Simulation summary

a 2-atom W cluster on monolayer 1T-SnS2, lowest form found, including any reaction with the surface; PBEsol (remark: the same calculation in r2SCAN+rVV10 missed its lab check; it reacts with the surface, and a lower structure may well be missing); energy gain per atom on clustering of isolated adatoms (positive if clustering is favorable): 0.53 eV; per-atom energy with the bulk metal as zero: 1.04 eV; mean adsorption energy per atom relative to free atoms (positive = exothermic): 8.10 eV
SiH3OH* on Si-terminated Mo3Si(110); detailed balance with unit sticking on rev-vdW-DF2 (remark: this method missed its lab check on binding energies); log10 k_des(200 °C) in s⁻¹: 1.3; log10 k_des(300 °C) in s⁻¹: 4.1; log10 k_des(400 °C) in s⁻¹: 6.1
aqueous HF/acetic acid etch step that breaks the Si-O bond of the SiO2 model cluster SiF3-OSiH3, associative route in 1 M pre-associated etchant with 3 extra explicit solvent waters; r²SCAN-D4/SMD//B3LYP-D4 (remark: this method missed its lab check); free energy of the pre-reaction complex with respect to the isolated reactants at 25 °C: 21.0 kJ/mol; first transition-state free energy with respect to infinitely separated reactants (silicon–fluorine bond formation and hydrogen transfer, 25 °C): 20.7 kJ/mol; G_rel of the 1st intermediate (adduct, T = 25 °C, referenced to separated reactants): -5.4 kJ/mol; ΔG(TS2) vs. separated reactants (Si–O formation, 2 H transfers, 25 °C): 4.7 kJ/mol; G(INT2, adduct) − G(separated reactants) at 25 °C: -10.5 kJ/mol; ΔG(TS3, Si–O cleavage) vs. separated reactants at 25 °C: 13.2 kJ/mol
ZnTe (F-43m, #216), Sb replacing Te; DD-RSH-CAM (remark: spin-orbit coupling matters here, and is left out; not converged with the cell's size; a lower state may be missing; this method missed its lab check); E(0/-) - E_VBM: 0.65 eV; E_CBM - E(0/-): 2.16 eV
LiNbO3 (R3c, #161), LiNbO3-type, uniaxial tension along [0001], other stress components relaxed; r2SCAN (remark: past the first instability in r2SCAN); deformation energy ΔE at 12.5% strain in tension: 92.7 meV atom⁻¹; deformation energy ΔE at 15% strain in tension: 128.5 meV atom⁻¹; deformation energy ΔE at 17.5% strain in tension: 167.2 meV atom⁻¹; deformation energy ΔE at 20% strain in tension: 207.6 meV atom⁻¹; deformation energy ΔE at 22.5% strain in tension: 248.3 meV atom⁻¹; deformation energy ΔE at 25% strain in tension: 288.6 meV atom⁻¹
Pd adatom on bare TiN(100); transition-state theory on RPBE with r²SCAN+rVV10's prefactor (remark: the same calculation in r2SCAN+rVV10 missed its lab check on barriers; the program warned about an electronic state); Γ_hop per path in the easiest direction at 25 °C: 7.4e+08 s⁻¹; Γ_hop per path in the easiest direction at 100 °C: 2.8e+09 s⁻¹; Γ_hop per path in the easiest direction at 250 °C: 1.3e+10 s⁻¹
Cl atom transfer from adsorbed SiH2Cl2 to the Si-terminated CoSi2(111) surface, leaving SiH2Cl*; harmonic transition-state theory on RPBE//rev-vdW-DF2; base-10 logarithm of the per-site reverse rate constant in s⁻¹ at 300 °C and unit coverages: 0.6; log10 of the probability of reaction per surface impingement from the gas at 300 °C: -14.3
the intermediate in the aqueous cleavage of the Mo-O bond of MoO2(OH)-OMoO2OH (a cluster model of MoO3) by F⁻, 3 further explicit waters, etchant at 1 mol/L, a path on which the metal first binds the new group; at this point: with the bond whole and a new group other than water on the metal; ωB97M-V/SMD//B3LYP-D4; Wiberg bond index of the Mo–O bond to the leaving group: 0.75; central Mo atomic charge (IAO): 1.97 e; IAO atomic charge on the departing O atom: -0.85 e; Wiberg bond order of the new Mo–F bond: 0.58
SiH3OCH(CH2N(CH3)2)(CH3)* → SiH2OCH(CH2N(CH3)2)(CH3)* + H* on the Cu(111) surface; rev-vdW-DF2 (remark: this method missed its lab check; it probably has a faster way to split; DFT didn't follow the whole path); reaction barrier measured from the adsorbed reactant: 0.00 eV; transition-state energy relative to the gas-phase reactant: -0.60 eV
splitting of the silicon–bromine bond of SiH(SiH3)2–Br (a cluster mimicking silicon etched with a halogen) by solvent water with assistance from HF, 3 added explicit waters, c(etchant) = 1 mol/L, direct no-adduct path instead of the lowest path located; PBE0-D3(BJ)/SMD//B3LYP-D4 (remark: this method missed its lab check); Δ‡G at 25 °C (greatest increase from the reactants or any preceding local minimum): 44.0 kJ/mol
amorphous InZnO_x (In/Zn = 1/2), O atom (bonded to 2 In and 2 Zn at 1.97 to 2.20 Å) (the higher in coupling of 2 such), quenched structure 1, no defects; LAK on r²SCAN geometries (remark: such values missed their lab check; a learned potential made the glass); ¹⁷O C_Q: 1.98 MHz
breakdown of CNH2 already adsorbed on Al-terminated RuAl(100) into NH2* and adsorbed C; optB88-vdW//rev-vdW-DF2 (remark: the same calculation in rev-vdW-DF2 missed its lab check); reaction barrier measured from the adsorbed reactant: 0.60 eV
reaction C2H2* + O* → CHC* + OH* on the Mo(111) surface; harmonic transition-state theory on optB88-vdW//rev-vdW-DF2 (remark: the same calculation in rev-vdW-DF2 missed its lab check on barriers); base-10 logarithm of the per-site forward rate constant in s⁻¹ at 200 °C and unit coverages: 0.6; base-10 logarithm of the per-site forward rate constant in s⁻¹ at 300 °C and unit coverages: 2.8; base-10 logarithm of the per-site forward rate constant in s⁻¹ at 400 °C and unit coverages: 4.4; base-10 logarithm of the per-site reverse rate constant in s⁻¹ at 300 °C and unit coverages: 4.8
amorphous InGaZnO4 of low density (5.24 g/cm³), O atom (neighbours Zn at 1.97 Å (which has 4 O), In at 2.07 Å (6 O), In at 2.14 Å (5 O)), defect-free, quenched sample 3, 1 eV broadening, energy scale calibrated to ZnO's measured peak; r²SCAN with half a core hole (remark: not checked against measurements; a learned potential made the glass); O K-edge XAS peak cross-section (1st of 3 peaks): 0.86 Mb; O K-edge XANES peak height (absolute cross section, 2nd of 3 peaks): 1.00 Mb; O K-edge XAS peak height (absolute cross section, 3rd of 3 peaks): 0.57 Mb
a-Al2O3 with an OH site density of 7.2 sites/nm², reaction C3H9Si* + H2 → C3H10Si + H* at a full inhibitor layer of chlorotrimethylsilane (bound by SiMe3Cl + H* → SiC3H9* + HCl; 2.7 per nm²), 1.11 nm² supercell; ωB97M-V//r²SCAN+rVV10 (remark: r2SCAN+rVV10 missed its lab check on layers' densities and losses; one patch of a glass that a learned potential made; the slab has a lower form); barrier height measured from the adsorbed state: 2.39 eV; apparent activation energy relative to the separated reactants: 2.32 eV; adsorbed-product state energy with respect to the isolated reactants: 1.05 eV; overall energy change of reaction from isolated reactants to isolated products: 1.50 eV; E_des of the gaseous product: 0.44 eV
the gas-phase reaction SnEt4 → SnEt3 + Et; ωB97M-V//PBE0-D3(BJ); BDE at 298 K: 271.3 kJ/mol; free energy change ΔG for the reaction at 298 K, 1 bar: 213 kJ/mol; free energy change ΔG for the reaction at 500 K, 1 bar: 171 kJ/mol; free energy change ΔG for the reaction at 700 K, 1 bar: 130 kJ/mol
H interstitial in amorphous In-Ga-Zn-O (In:Ga:Zn = 2:1:1); HSE06 (relaxed in HSE06) (remark: a learned potential made the glass; not checked against measurements; leaves out levels buried in the valence band; some of its traps are shallow in r2SCAN, and may ionise in a larger cell); standard deviation over sites of the filled Kohn-Sham defect level (charge -1, as a hydroxyl beside two trapped electrons): 0.36 eV
diamond cubic Si, Fe–H complex (Fe_i–H_i), μ_tot(q = +2) = 3 μB, μ_tot(q = +1) = 2 μB, q = +2 in a metastable atomic configuration; DD-r²SCAN (remark: one charge would lose its carrier to a band; such values missed their lab check); PL FWHM (0 K, electron capture, initial charge +2): 0.14 eV
aqueous acid attack by H3O⁺ on cluster-modeled MoO3 (MoO2(OH)-OMoO2OH) with hydrolytic Mo-O bond rupture, hydrolysis reaction, 3 additional explicit waters, etchant concentration 1 mol/L; B3LYP-D4/C-PCM (remark: this method missed its lab check; rough, as its top isn't a saddle; probably too high, as the hydronium must stay beside the bond; the metal has fewer neighbors than in many solids, so may react far more easily than its film; the metal may hold too few waters; ωB97M-V's barriers on metals are below measured ones; forms with a further bridge, which can be much lower, were left out); rise in G at 25 °C evaluated between the same two points as the ωB97M-V barrier: 34.0 kJ/mol
β-Ga2O3 (C2/m), W on Ga's site, on the Ga site with 6 O neighbours at a mean 2.00 Å, net spin 1 μB at charge +2 and 2 μB at charge +1; r2SCAN (remark: from an extrapolated curve; such values missed their lab check); structural relaxation energy of the q = +1 state from the atomic positions of the q = +2 state: 0.92 eV; Huang-Rhys parameter for charge state +1, from the relaxed geometry of charge state +2: 18
HfZrO4 (Pc, #7), F–H complex (F_O–H_i), polar orthorhombic phase, Hf and Zr in alternate (001) planes, charge +1, spin 1/2, on the O site with 1 Hf and 2 Zr at a mean 2.11 Å, about C1 symmetry, nucleus: Hf with 7 O at 2.04 to 2.27 Å, 3.22 Å from the atom with the most spin; r²SCAN on HSE06 geometries (remark: this charge is never the stable one); site spin magnetisation (Voronoi-cell integration): 0.095 electrons
Σ19 (532)[-111] symmetric tilt grain boundary in fcc Ir; PBEsol + Landauer transport (remark: the same calculation in r2SCAN missed its lab check); AR: 0.621 fΩ m²; mean electron reflectivity: 55.6 %; specific Landauer conductance (per unit area): 0.8948 ×10¹⁵ S/m²
gaseous TaF4(NCO), name: tetrafluoro(isocyanato)tantalum; ωB97M-V//ωB97X-D3(BJ); energy change on structural relaxation of the cation after vertical ionization: -1.34 eV; energy of the relaxed anion relative to the anion at the neutral geometry: -0.53 eV
gas-phase ion-pair formation e⁻ + MoO2EtCl → MoO2Et⁺ + Cl⁻ + e⁻; ωB97M-V//ωB97X-D3(BJ) (remark: not checked against measurements); 0 K thermochemical limit for the reaction: 8.90 eV